the gas-phase dissociative electron attachment e⁻ + MoCl4 → MoCl3⁻ + Cl / PBE0-D3(BJ)//ωB97X-D3(BJ) (remark: not checked against measurements) / thermochemical threshold energy at 0 K 1.03 eV